DFT results

CuAu-I ordered In0.5Ga0.5As in #115, Sn–vacancy defect pair (Sn_In–V_As), alternating In and Ga (001) planes (real alloy largely random), charge state 0 | DFT (r2SCAN) (remark: such values missed their lab check, which had only other elements; one k-point can split like atoms by about 0.3 eV) | In 3d initial-state CLS (binding-energy scale, perfect-crystal reference) of one atom at a distance of 5.2 Å from the defect centre: -0.17 eV | Ga 2p initial-state CLS (binding-energy scale, perfect-crystal reference) of one atom at a distance of 5.9 Å from the defect centre: -0.17 eV
InP, Be–Si defect pair (Be_In–Si_In), charge state 0 | DFT (r2SCAN) (remark: such values missed their lab check, which had only other elements; one k-point can split like atoms by about 0.3 eV) | In 3d initial-state CLS (binding-energy scale, perfect-crystal reference) of one atom at a distance of 4.6 Å from the defect centre: -0.06 eV | initial-state In 3d BE shift vs. the perfect crystal (avg. of 2 atoms, 5.4 Å from defect center): -0.08 eV | In 3d initial-state CLS (binding-energy scale, perfect-crystal reference) of one atom at a distance of 6.2 Å from the defect centre: 0.23 eV